CrNi2Sn (Pm-3m) was studied in MACE-MPA-0 (machine-learned potential) (remark: not the ground state; without LO-TO splitting), where its highest Γ-point phonon frequency equals 256 cm-1.